DFT results

Calculations on K2InBiI4Br2 (space group P1) with rev-vdW-DF2 (remark: doubtful: it includes the strain energy of another functional's geometry) yield a ΔE$_{mix}$ vs. R3 K$_2$InBiBr$_6$ and R3 K$_2$InBiI$_6$ of 3.877 meV per atom.